Na₄SnO₃ in Cc by r2SCAN → elastic constant (C11) 77.8 GPa, elastic constant (C12) 25.2 GPa, elastic constant (C13) 24.7 GPa, elastic constant (C22) 51.5 GPa, elastic constant (C23) 26.0 GPa, elastic constant (C33) 83.2 GPa
Nb₂O₅ in P2₁2₁2₁ by r2SCAN → elastic constant (C44) 49.8 GPa, elastic constant (C55) 51.0 GPa, elastic constant (C66) 24.2 GPa
ordered MoSe₁.₅S₀.₅ in P3m1 by r²SCAN+rVV10 and r²SCAN → elastic constant (C11) 197 GPa, elastic constant (C12) 49.0 GPa, elastic constant (C13) 11.4 GPa, elastic constant (C33) 48.5 GPa, elastic constant (C44) 15.5 GPa, elastic constant (C14) -0.1 GPa
MnTaWO₆ in P4₂nm by r²SCAN+U and HSE06 → elastic constant (C11) 259 GPa, elastic constant (C12) 163 GPa, elastic constant (C13) 150 GPa, elastic constant (C33) 333 GPa, elastic constant (C44) 84.0 GPa, elastic constant (C66) 179 GPa
Ag₂Nb₄O₁₁ in Cc by r2SCAN → elastic constant (C11) 174 GPa, elastic constant (C12) 139 GPa, elastic constant (C13) 94.5 GPa, elastic constant (C22) 311 GPa, elastic constant (C23) 95.6 GPa, elastic constant (C33) 244 GPa
MgBeTe₂ in I4̄2d by r²SCAN+rVV10 and r²SCAN → elastic constant (C11) 73.8 GPa, elastic constant (C12) 37.8 GPa, elastic constant (C13) 38.7 GPa, elastic constant (C33) 60.7 GPa, elastic constant (C44) 31.1 GPa, elastic constant (C66) 27.9 GPa
WO3 in P212121 by r2SCAN → elastic constant (C11) 84.7 GPa, elastic constant (C12) -7.0 GPa, elastic constant (C13) 3.5 GPa, elastic constant (C22) 152 GPa, elastic constant (C23) 45.6 GPa, elastic constant (C33) 92.1 GPa
Ag2GaAlS4 in I-4 by r2SCAN → elastic constant (C11) 91.2 GPa, elastic constant (C12) 60.8 GPa, elastic constant (C13) 60.7 GPa, elastic constant (C33) 81.0 GPa, elastic constant (C44) 23.7 GPa, elastic constant (C66) 32.4 GPa
LaGaSe2 in Pm by r²SCAN+rVV10 and r²SCAN → elastic constant (C46) -0.2 GPa
ZnAlON in Pmc2₁ by r2SCAN → elastic constant (C44) 77.2 GPa, elastic constant (C55) 70.1 GPa, elastic constant (C66) 67.8 GPa
LaCr₃(BO₃)₄ in R32 by r²SCAN+U and HSE06 → elastic constant (C11) 362 GPa, elastic constant (C12) 176 GPa, elastic constant (C13) 119 GPa, elastic constant (C33) 209 GPa, elastic constant (C44) 68.0 GPa, elastic constant (C14) 40.0 GPa
Mg3In2S6 in R3 by r²SCAN+rVV10 and r²SCAN → elastic constant (C15) -0.1 GPa